Computed values

| Formula | Case | Functional | Remark | Infrared intensity (per cell, field normal to the surface) [km/mol] |
|---|---|---|---|---|
| Si(100)-(2×1) surface made up of H–Si–Si–NH2 dimers with all NH2 groups on one side of the row | band of the skeletal bend at N bonded to two C and Hf (mixed with the skeletal bend at Hf bonded to five N; 3 modes per cell) at the reacting site after the step N-H* + Hf(NEtMe)4 → N-Hf(NEtMe)3* + HNEtMe, 1.2 nm² cell | r2SCAN+rVV10 | not checked against measurements; the product may have lower forms | 16 |
| α-cristobalite SiO2(101) surface with 4.9 single silanol groups per nm² | band of the Si-O stretch of O bonded to Hf and Si (mixed with the Hf-O stretch of O bonded to Hf and Si; one mode per cell) at the reacting site after the step O-H* + HfCp(NMe2)3 → O-Hf(C5H5)(NMe2)2* + HNMe2, 1.6 nm² cell | rev-vdW-DF2 | not checked against measurements; the product may have lower forms | 360 |